Calculated properties

## free pair of neutral cobalt and xenon atoms, lowest electronic state found, relative to the separate atoms
scalar-relativistic PBE0 results
remark: not checked against measurements
interaction energy (2.2 Å apart): 1.236 eV
interaction energy (2.4 Å apart): 0.608 eV
interaction energy (2.6 Å apart): 0.349 eV
interaction energy (2.8 Å apart): 0.252 eV

## InGaZnO$_4$ (amorphous, low density, 4.75 g/cm³), Zn atom (with a share of the trapped electrons; neighbours O at 1.87 and 1.95 Å; nearest metal Ga at 2.51 Å; 1.34 Å from the defect) at an O vacancy (charge 0; the missing O was bonded to 2 Ga and 1 Zn; nearest metals Zn at 1.3 Å, Ga at 1.6 Å, Ga at 1.7 Å, Ga at 3.5 Å and In at 3.8 Å)
DFT-r2SCAN results
remark: such values missed their lab check; a learned potential made the glass
quadrupole coupling C_Q of ⁶⁷Zn: 42.8 MHz
field-gradient asymmetry η: 0.34

## aqueous [Si(C2O4)2(H2O)2], octahedral, singlet, ligand bound by 4 carboxyl O; ligand, in any protonation state: oxalate
ωB97M-V/SMD//B3LYP-D4 with no outer waters results
HOMO energy: -10.703 eV
LUMO energy (may be a diffuse state): 0.249 eV
continuum solvation energy: -245.0 kJ/mol
dipole moment: 20.31 D

## the gas-phase dissociative ionization e⁻ + Ir(hfac)(C2H4) → Ir(C2H4) + hfac⁺ (rearranged) + 2 e⁻, hfac: hexafluoroacetylacetonato
B2GP-PLYP-D3(BJ)//ωB97X-D3(BJ) results
remark: not checked against measurements
thermochemical threshold energy at 0 K: 14.09 eV

## SiCl3CH3 adsorbed on Cu(111)
RPBE//rev-vdW-DF2 results
remark: the same calculation in rev-vdW-DF2 missed its lab check
adsorption energy (negative if bound): 0.32 eV
formation energy (against CH4(g), SiH4(g), HCl(g) and H2(g)): -1.65 eV

## gaseous SiCl3(NH2), name: aminotrichlorosilane
binary-encounter-Bethe (BEB) theory on Hartree-Fock orbitals with an ωB97M-V threshold results
remark: not checked against measurements
total electron-impact ionization cross section at 12 eV: 0.132 Å²
total electron-impact ionization cross section at 15 eV: 1.31 Å²
total electron-impact ionization cross section at 20 eV: 4.50 Å²
total electron-impact ionization cross section at 30 eV: 9.12 Å²
total electron-impact ionization cross section at 50 eV: 13.0 Å²
total electron-impact ionization cross section at 70 eV: 13.8 Å²

## gas-phase DEA reaction TiH$_2$F + e⁻ → TiHF + H⁻
PBE0-D3(BJ)//ωB97X-D3(BJ) results
remark: not checked against measurements
thermochemical threshold energy at 0 K: 1.96 eV

## TiSi (space group Pnma), (101) surface, outer planes as cut: TiSi/Ti/Ti/TiSi at depths of 0.0/1.0/1.4/2.4 Å, axes: 6.5 × 3.6 × 5.0 Å
r2SCAN+rVV10//rev-vdW-DF2 results
remark: not checked against measurements
surface energy (at mid-range chemical potentials): 3.07 J/m²

## beta-SiC, H–C complex ($\mathrm{H_{i}}$–$\mathrm{C_{Si}}$), in its lowest form at each charge
DFT-HSE06 results
remark: not checked against measurements
relaxation volume (charge 0): -3.2 Å³
slope of the formation energy with tensile biaxial strain in the (001) plane (charge 0): 61 meV/%
slope of the formation energy with tensile strain under uniaxial stress along [110] (charge 0, minimum over orientations): -53 meV/%
slope of the formation energy with tensile strain under uniaxial stress along [110] (charge 0, maximum over orientations): 117 meV/%

## reaction Rh(hfac)* + H* → Rh* + Hhfac* on Rh(111), Hhfac: hexafluoroacetylacetone (enol), hfac: hexafluoroacetylacetonate
rev-vdW-DF2 results
remark: this method missed its lab check; the saddle is only one stage's, and another may be higher; DFT didn't follow the whole path
activation barrier from the separately adsorbed reactants: 0.92 eV

## gaseous ZnClI
PBE0-D3(BJ) results
dipole moment: 0.84 D
HOMO energy: -8.12 eV
calculated HOMO-LUMO gap: 6.33 eV
zero-point energy: 5.2 kJ/mol
standard entropy at 298 K: 298 J/(mol K)
harmonic wavenumber of the strongest infrared band: 464 cm-1

## In-Ga-Zn oxide (amorphous, 1:2:1 metal atomic ratio), O atom (neighbours Ga at 1.83 Å (which has 4 O), Ga at 1.89 Å (4 O), Zn at 1.92 Å (4 O); 2.41 Å from the defect) at an O vacancy (charge 0; the missing O was bonded to 3 Ga; nearest metals Ga at 1.5 Å, Ga at 1.7 Å, Ga at 2.6 Å, Ga at 3.4 Å and Zn at 3.4 Å), 1 eV broadening, energy scale calibrated to ZnO's measured peak
LAK with a full core hole on r2SCAN geometries results
remark: not checked against measurements; a learned potential made the glass
peak cross-section of the O K-edge absorption (1st of 3 peaks): 1.30 Mb
peak cross-section of the O K-edge absorption (2nd of 3 peaks): 0.67 Mb
peak cross-section of the O K-edge absorption (3rd of 3 peaks): 0.39 Mb

## formation of dissolved [Co(HPO$_4$)(H$_2$O)$_5$] from [Co(H$_2$O)$_6$]²⁺ and HPO$_4$²⁻ in water with release of H$_2$O, ligand, in any protonation state: phosphate
r2SCAN-D4/SMD//B3LYP-D4 with 12 explicit outer waters results
remark: the same calculation in ωB97M-V/SMD missed its lab check; the method's mean absolute error on like measurements is 1.9 log units
log10 of the binding constant at 25 °C: 5.2

## the reaction SiCl2SiCl3* → SiCl3* + SiCl2* on Si-terminated C49-TiSi2(021) (axes a < c < b)
RPBE//rev-vdW-DF2 results
remark: not checked against measurements
reaction energy (each species adsorbed separately): -0.48 eV

## zincblende Si$_{0.5}$Ge$_{0.5}$, F–vacancy complex ($\mathrm{F_{i}}$–$\mathrm{Vac_{Ge}}$), an ordered alloy, charge -2, spin 1/2, about Cs symmetry, nucleus: F with 1 Si at 1.62 Å, part of the defect, 2.77 Å from the atom with the most spin
DFT-HSE06 results
net spin on the atom (in its Voronoi cell): 0.025 electrons
net p spin on the atom (in its PAW sphere): 0.007 electrons

## tetragonal BaTiO$_3$, substitutional P impurity at the Ti site ($\mathrm{P_{Ti}}$), with the pure elements as reservoirs
rev-vdW-DF2 with HSE06 band edges results
remark: the perfect host is probably unstable at 0 K; not checked against measurements
formation energy with Fermi level in mid gap: 3.13 eV
most stable charge with Fermi level in mid gap: 1 e

## N on O's site in amorphous In-Ga-Zn oxide (In:Ga:Zn = 2:1:3), at an O site originally bonded to Zn at 1.85 Å, Zn at 2.10 Å, In at 2.15 Å
HISS results
remark: a learned potential made the glass; not checked against measurements, and a related check on crystals missed; one site in one model
transition level below conduction band (+1/-1): 0.91 eV
transition level above valence band (+1/-1): 2.00 eV

## oxygen vacancy near the GeO$_2$/Ge(001) interface, 4.9 Å into the amorphous GeO2 from interface 2, at a site bonded to 2 Ge
DFT-r2SCAN results
remark: one site in one model; the same calculation in HSE06 missed its lab check
effective correlation energy U (charge -1): -0.80 eV

## the reaction CH3CH(CH3)NC(CH3)NC(CH2)CH3* → CH3CH(CH3)NC(CH3)NC(CH)CH3* + H* on Co/Si-terminated CoSi(100)
rev-vdW-DF2 results
remark: not checked against measurements
reaction energy (each species adsorbed separately): 1.05 eV

## the gas-phase ion-pair formation e⁻ + MnCp2 → MnCp⁺ + Cp⁻ + e⁻
ωB97M-V//ωB97X-D3(BJ) results
remark: not checked against measurements; a ground state's spin is unsure
thermochemical threshold energy at 0 K: 7.87 eV

## O-terminated TiN(111) with 1 ML O on the sites of the next N layer and H on 1/3 of the O atoms, reaction O-H* + HfCp2Cl2 → O-Hf(C5H5)2Cl* + HCl (HfCp2Cl2 = dichlorobis(cyclopentadienyl)hafnium), 0.93 nm² cell
rev-vdW-DF2//r2SCAN+rVV10 results
remark: r2SCAN+rVV10 missed its lab check on barriers; a lower path may exist
activation barrier (from the adsorbed state): 1.51 eV
transition-state energy (relative to the separated reactants): 0.57 eV

## free pair of neutral technetium and tellurium atoms, lowest electronic state found, relative to the separate atoms
scalar-relativistic CCSD(T) results
remark: not checked against measurements
interaction energy (0.8 Å apart): 631.3 eV
interaction energy (0.9 Å apart): 398.8 eV
interaction energy (1 Å apart): 260.0 eV
interaction energy (1.1 Å apart): 171.8 eV
interaction energy (1.2 Å apart): 113.9 eV
interaction energy (1.3 Å apart): 75.21 eV

## W(110) + 0.9 F nm⁻² (terrace), etch step *WO2 + *F → WO2F(g) (the W is an adatom, and takes F from the terrace), 1.13 nm² cell
RPBE//r2SCAN+rVV10 results
remark: not checked against measurements; a higher saddle may lie on the way; the open-shell product is less sure
overall barrier (largest rise from any state to a later one, desorption included): 3.85 eV

## lone hafnium atom on a free-standing one-layer GaS membrane with one missing S atom in the top face, at its deepest site
r2SCAN+rVV10 results
height above the sheet's mid-plane: -1.46 Å
Bader charge of Hf: 1.85 e
Hirshfeld moment of Hf: 0.00 μB
net spin moment: 0 μB
shortest Hf-S distance: 2.40 Å
shortest Hf-Ga distance: 2.58 Å